Simulation summary

SnZrCl6 [R-3], +1.6% uniaxial strain along [0001], other dimensions held by PBEsol => strain energy 0.640 meV atom⁻¹, uniaxial stress (tension positive) 0.461 GPa
ordered AlP0.4As0.6 [I-4m2], +1% biaxial strain in the (110) plane by r2SCAN => strain energy 1.704 meV atom⁻¹, average in-plane stress (σ_xx + σ_yy)/2 (tensile > 0) 1.232 GPa
1T-tin diselenide [P-3m1], +2.25% shear strain between [11-20] and [0001] by optB88-vdW => strain energy 0.361 meV atom⁻¹, shear stress component 0.197 GPa
Na2BeGeSe3S [P1], -0.75% biaxial strain in the (001) plane by PET-OMat-S (machine-learned potential) => strain energy 0.628 meV atom⁻¹, average in-plane stress (σ_xx + σ_yy)/2 (tensile > 0) -0.540 GPa
ordered Ge0.25Si0.75 [Pmma], -1% uniaxial strain along [100] by GFN1-xTB (tight binding) => strain energy 0.843 meV atom⁻¹, uniaxial stress (tension positive) -1.199 GPa
TiMoGeC3 [P3m1], +1.6% biaxial strain in the (0001) plane by HSE06 => strain energy 8.101 meV atom⁻¹, average in-plane stress (σ_xx + σ_yy)/2 (tensile > 0) 6.244 GPa
TiSi3C4 [P3m1], +2.4% uniaxial strain along [0001], other dimensions held by r2SCAN => strain energy 8.929 meV atom⁻¹, uniaxial stress (tension positive) 10.77 GPa
CaMg2Bi2 [P-3m1], -0.75% biaxial strain in the (0001) plane by PET-OMAD-S (machine-learned potential) => strain energy 0.805 meV atom⁻¹, average in-plane stress (σ_xx + σ_yy)/2 (tensile > 0) -0.611 GPa
Pb2Cd2SSe3 [Pm], +1.2% shear strain between [001] and [010] by PET-MAD-S 1.6 (machine-learned potential) => strain energy 0.212 meV atom⁻¹, shear stress component 0.232 GPa
CuGa2AsS2 [I-4m2], +2% uniaxial strain along [100], other dimensions held by PBEsol+D3(BJ) => strain energy 3.318 meV atom⁻¹, uniaxial stress (tension positive) 2.805 GPa
chalcopyrite copper indium sulfide, +2% biaxial strain in the (001) plane by SOGGA => strain energy 3.380 meV atom⁻¹, average in-plane stress (σ_xx + σ_yy)/2 (tensile > 0) 1.357 GPa
B8 aluminum arsenide, -1.2% biaxial strain in the (0001) plane by PET-MAD-S 1.6 (machine-learned potential) => strain energy 2.744 meV atom⁻¹, average in-plane stress (σ_xx + σ_yy)/2 (tensile > 0) -2.032 GPa
cesium silver bismuth chloride double perovskite [Fm-3m], -2.4% biaxial strain in the (001) plane, other dimensions held by r2SCAN => strain energy 8.385 meV atom⁻¹, average in-plane stress (σ_xx + σ_yy)/2 (tensile > 0) -1.929 GPa
Ga4PAs2Sb [I-4], -2% uniaxial strain along [110] by PBEsol => strain energy 3.274 meV atom⁻¹, uniaxial stress (tension positive) -2.273 GPa
In2Ga2AlAs5 [I-4m2], -0.8% biaxial strain in the (001) plane by PBEsol => strain energy 0.945 meV atom⁻¹, average in-plane stress (σ_xx + σ_yy)/2 (tensile > 0) -0.771 GPa
Lu3CuO6 [P-1], +3% uniaxial strain along [100], other dimensions held by r2SCAN+D4 => strain energy 8.477 meV atom⁻¹, uniaxial stress (tension positive) 7.280 GPa
SrCa2As2 [P-3m1], +2.4% biaxial strain in the (0001) plane, other dimensions held by r2SCAN => strain energy 11.08 meV atom⁻¹, average in-plane stress (σ_xx + σ_yy)/2 (tensile > 0) 2.300 GPa
SnGe4Se4Te [R3m], -1.5% biaxial strain in the (0001) plane by PBEsol (remark: doubtful: it relaxed to a cell whose proportions differ from the given one's by over 8%) => strain energy 3.318 meV atom⁻¹, average in-plane stress (σ_xx + σ_yy)/2 (tensile > 0) -1.513 GPa
Tl2Pb2S3 [C2/m], -2% biaxial strain in the (001) plane by BEEF-vdW => strain energy 4.752 meV atom⁻¹, average in-plane stress (σ_xx + σ_yy)/2 (tensile > 0) -1.188 GPa
magnesium aluminate spinel, -1% biaxial strain in the (110) plane by rigid-ion Morse (force field) => strain energy 2.165 meV atom⁻¹, average in-plane stress (σ_xx + σ_yy)/2 (tensile > 0) -3.700 GPa
ordered InP0.75As0.25 [P3m1], +2.4% uniaxial strain along [0001], other dimensions held by PBEsol+D3 => strain energy 5.991 meV atom⁻¹, uniaxial stress (tension positive) 2.992 GPa
barium disilicide [P4332], +2% biaxial strain in the (111) plane, other dimensions held by PBEsol => strain energy 8.404 meV atom⁻¹, average in-plane stress (σ_xx + σ_yy)/2 (tensile > 0) 2.651 GPa
copper(I) tetracyanoborate [P-43m], -2.4% biaxial strain in the (111) plane by r2SCAN+D3(BJ) => strain energy 2.324 meV atom⁻¹, average in-plane stress (σ_xx + σ_yy)/2 (tensile > 0) -0.933 GPa
Sr4ZrPb3O12 [P-1], +0.8% biaxial strain in the (010) plane by CHGNet 0.3.0 (machine-learned potential) => strain energy 0.809 meV atom⁻¹, average in-plane stress (σ_xx + σ_yy)/2 (tensile > 0) 1.073 GPa